Calculated properties

Compound  Symmetry  System  Method  Result
Ga2 Ni1 S4  C2/m, No. 12  -1.5% biaxial strain in the (001) plane  rev-vdW-DF2  volume per atom 19.0 A^3/atom
C2 In2 V1 Zr3  P3m1, No. 156  -  r2SCAN+rVV10  DOS within ~0.2 eV of EF 0.381 states/eV per atom